DFT results

* Ag2CdSiS4 in I-42m: GGA-PBEsol CBM effective mass 0.17 mₑ
* LaCo2Ga5 in Immm: HSE06 hybrid DFT density of states N(E) averaged over approximately E_F ± 0.4 eV 0.395 states/eV per atom